DFT results

According to GFN1-xTB (tight binding), Ag₂ZnBr₄ (space group P4̄2m, No. 111) has a hole eff. mass (directional harmonic avg.) of 2.534 m_0, a G_VRH of 4.57 GPa, an E_Hill of 12.38 GPa, a second-order elastic constant C11 of 17.46 GPa, a second-order elastic constant C12 of 9.70 GPa and a second-order elastic constant C13 of 13.52 GPa.